{"compound": "orthorhombic TaNaO3", "space_group": "Pnma", "system": "+2% uniaxial strain along [001]", "method": "HSE06@PBE", "theoretical E_g^dir [eV]": 4.306, "measured": "unstrained TaNaO3 (perovskite, Pnma): band gap 4.0 eV (approximate)"}